DFT results

AM05 run on (10-10) CoNi surface (R-3m, No. 166), 4.9-Å-thick slab finished: work function = 4.3 eV
LDA run on (10-10) 1T-PdTe₂ surface, 7.1-Å-thick slab finished: work function = 5.0 eV
PBE run on (11-20) AgAuCd₂Sb₂ surface (R3m, No. 160), 7.1-Å-thick slab finished: work function = 4.5 eV
r2SCAN run on (010) HfCoNiSi₂ surface (C2/m, No. 12), 7.4-Å-thick slab finished: work function = 4.7 eV